Calculations on the (100) surface plane of MgZn [#59] (9.3 Å film) with WC (remark: doubtful: it includes the strain energy of another functional's geometry) yield a surface energy of 0.7 J/m2.